| compound | space group | functional | average volume per atom [Å³ per atom] |
|---|---|---|---|
| Ta3NbS10 | P4mm | MACE-MPA-0 (machine-learned potential) | 34.8 |